crystal; space group; method; result
TaFe4; I4/m; r²SCAN; bulk modulus K 181 GPa
tetragonal CeTlKBr6; No. 102; r2SCAN+rVV10; "3p-projected electron count per K site in the occupied bands 6.0; VBM-referenced center of mass of the occupied K 3p partial DOS -12.09 eV; 6s-projected electron count per Tl site in the occupied bands 1.9; VBM-referenced center of mass of the occupied Tl 6s partial DOS -3.09 eV; 6p-projected electron count per Tl site in the occupied bands 0.8; 5d-projected electron count per Ce site in the occupied bands 2.0"